{"formula": "clean Cu(111) compared with amorphous HfO₂ with an OH density of 6.7 nm⁻²", "case": "initial uptake of tetrakis(dimethylamido)zirconium with no inhibitor, precursor at 10 Pa", "xc": "transition-state theory on r²SCAN+rVV10 (no better than guessing on published processes)", "remark": "this method missed its lab check on sticking probabilities; first steps on ideal surfaces, not a film's selectivity; one patch of a glass that a learned potential made; this approach missed its lab check on selectivity; uptake on Cu(111) may be too high; uptake on HfO2 may be too high", "base-10 logarithm of the uptake rate on Cu(111) relative to HfO₂ at 150 °C": 0.0, "base-10 logarithm of the uptake rate on Cu(111) relative to HfO₂ at 250 °C": 0.0, "base-10 logarithm of the uptake rate on Cu(111) relative to HfO₂ at 350 °C": 0.0}